With HSE06-D3(BJ)//r2SCAN+rVV10 with a ωB97M-V cluster correction, we obtain for the etch step (*Ge)2(*GeH)Ge(OH) + H2O(g) + NH3(g) → (*Ge)(*GeH)Ge(OH)2 + *GeH + NH3(g) (H2O breaking the Ge-Ge back bond, with NH3 as the proton's relay) on Ge(100)-(2×1), with one H on each dimer atom (1.28 nm² cell) (remark: r2SCAN+rVV10 missed its lab check on barriers; a barrierless path may exist) an activation barrier (from the adsorbed state) of 1.99 eV, a transition-state energy (relative to the separated reactants) of 1.02 eV and a reverse barrier (from the adsorbed products) of 0.99 eV.

Calculations on an ordered monolayer of the sulfonic acid C4H10O3S (R-SO3H → RSO3* + ½ H2, R = butyl) on bare Ta(110) (3.72 molecules per nm², 2 per cell) with optB88-vdW on rev-vdW-DF2 geometries (remark: not checked against measurements) yield a reaction energy per molecule (from the uncoated surface and the gas, negative if favourable) of -3.00 eV.